Simulation summary

Calculations on (dimethylamino)trimethylsilane adsorbed on (0001)-oriented β-Si3N4 surface functionalized with chlorine at 6.0 atoms/nm² and NH at 6.0 groups/nm² (in-plane cell area 1.50 nm², pressure of the gas 10 Pa) with transition-state theory on r²SCAN+rVV10 (remark: not checked against measurements) yield a log10 of the equilibrium fractional coverage by the intact molecule at 250 °C, ignoring reactions of -9.1. With transition-state theory on optB88-vdW//r²SCAN+rVV10, we obtain for WCl5 adsorbed on a-HfO2 slab with 6.7 surface OH per nm² (in-plane cell area 1.19 nm², pressure of the gas 10 Pa) (remark: not checked against measurements; includes a rearrangement of the surface; one patch of a glass that a learned potential made) a log10 of the equilibrium fractional coverage by the intact molecule at 250 °C, ignoring reactions of 0.0. With transition-state theory on optB88-vdW//r²SCAN+rVV10, we obtain for H2 adsorbed on amorphous SiO2 with 4.1 OH per nm², carrying the product of O-H* + RuCp2 → O-Ru(C5H5)* + CpH (1.45 nm² cell, gas at 10 Pa) (remark: not checked against measurements; one patch of a glass that a learned potential made; the precursor's own reaction is doubtful; the slab has a lower form) a log10 of the equilibrium fractional coverage by the intact molecule at 250 °C, ignoring reactions of -7.9. With transition-state theory on r²SCAN+rVV10, we obtain for Mo(CO)6 adsorbed on a full inhibitor layer of ethanethiol (bound by EtSH + OH* → C2H5S* + H2O; 4.5 per nm²), less one molecule per cell, on a-Al2O3 slab with 7.2 surface OH per nm² (in-plane cell area 1.11 nm², pressure of the gas 10 Pa) (remark: not checked against measurements; one patch of a glass that a learned potential made; the slab has a lower form; with estimated vibrations) a log10 of the equilibrium fractional coverage by the intact molecule at 250 °C, ignoring reactions of -6.7. With transition-state theory on optB88-vdW//r²SCAN+rVV10, we obtain for MoO2Cl2 adsorbed on a full inhibitor layer of butanethiol (bound by BuSH → C4H9S* + ½ H2; 5.7 per nm²) on Ru(0001) (clean surface) (in-plane cell area 1.57 nm², pressure of the gas 10 Pa) (remark: not checked against measurements; it binds more strongly between the inhibitors; rates may be too high at low temperature; with estimated vibrations) a log10 of the equilibrium fractional coverage by the intact molecule at 400 °C, ignoring reactions of -7.7. With transition-state theory on optB88-vdW//r²SCAN+rVV10, we obtain for MoCl5 adsorbed on a full inhibitor layer of (dimethylamino)trimethylsilane (bound by SiMe3(NMe2) + H* → SiC3H9* + C2H7N; 2.8 per nm²), less one molecule per cell, on native copper oxide modeled as Cu2O(100) with 5.6 bridging OH nm⁻² (in-plane cell area 1.43 nm², pressure of the gas 10 Pa) (remark: not checked against measurements; with estimated vibrations) a log10 of the equilibrium fractional coverage by the intact molecule at 400 °C, ignoring reactions of 0.0. With transition-state theory on optB88-vdW//r²SCAN+rVV10, we obtain for MoCl5 adsorbed on a full inhibitor layer of trimethoxy(propyl)silane (bound by Si(nPr)(OMe)3 + H* → SiC5H13O2* + CH4O; 2.0 per nm²) on a-TiO2 slab with 4.1 surface OH per nm² (in-plane cell area 1.46 nm², pressure of the gas 10 Pa) (remark: not checked against measurements; one patch of a glass that a learned potential made; with estimated vibrations) a log10 of the equilibrium fractional coverage by the intact molecule at 400 °C, ignoring reactions of -6.3. Calculations on HfI4 adsorbed on a full inhibitor layer of ethanol (bound by EtOH → C2H5O* + ½ H2; 6.7 per nm²) on bare W(110) (1.48 nm² cell, gas at 10 Pa) with transition-state theory on optB88-vdW//r²SCAN+rVV10 (remark: not checked against measurements; with estimated vibrations) yield a log10 of the equilibrium fractional coverage by the intact molecule at 250 °C, ignoring reactions of -7.7. With transition-state theory on r²SCAN+rVV10, we obtain for H2 adsorbed on a full inhibitor layer of 3-hexyne (bound by hexyne → C6H9* + ½ H2; 2.7 per nm²) on Cu(111) (clean surface) (in-plane cell area 1.48 nm², pressure of the gas 10 Pa) (remark: this method missed its lab check on layers' densities and losses) a log10 of the equilibrium fractional coverage by the intact molecule at 250 °C, ignoring reactions of -8.4. With transition-state theory on r²SCAN+rVV10, we obtain for tricarbonyl(2,3-dimethylbutadiene)ruthenium adsorbed on a full inhibitor layer of butanethiol (bound by BuSH → C4H9S* + ½ H2; 5.6 per nm²) on TiN (100), bare (in-plane cell area 1.78 nm², pressure of the gas 10 Pa) (remark: not checked against measurements; its electronic state is in doubt; the reference layer relaxed to a lower form; with estimated vibrations) a log10 of the equilibrium fractional coverage by the intact molecule at 250 °C, ignoring reactions of -11.0. With transition-state theory on r²SCAN+rVV10, we obtain for FC6H4NH2 adsorbed on Mo(110) (clean surface) (in-plane cell area 1.12 nm², pressure of the gas 10 Pa) a log10 of the equilibrium fractional coverage by the intact molecule at 250 °C, ignoring reactions of 0.0. Calculations on MoCl5 adsorbed on a full inhibitor layer of aniline (bound by aniline + OH* → C6H6N* + H2O; 3.9 per nm²), less one molecule per cell, on a-Ta2O5 slab with 4.7 surface OH per nm² (in-plane cell area 1.27 nm², pressure of the gas 10 Pa) with transition-state theory on optB88-vdW//r²SCAN+rVV10 (remark: not checked against measurements; one patch of a glass that a learned potential made; the adsorbed precursor is ionized, so this holds only at about one per cell; the slab has a lower form; with estimated vibrations) yield a log10 of the equilibrium fractional coverage by the intact molecule at 400 °C, ignoring reactions of -5.3.